ordered CsSrP0.5As0.5 (space group P4mm), ε_biax = -0.75% in the (001) plane; DFT-HSE06; lattice parameter a 5.390 Å; lattice parameter c 8.261 Å; density 3.784 g/cm³; nearest-neighbor distance averaged over all atoms 3.252 Å; min. Cs–1NN distance 3.584 Å; distance from cesium to the furthest atom in its first coordination sphere 3.613 Å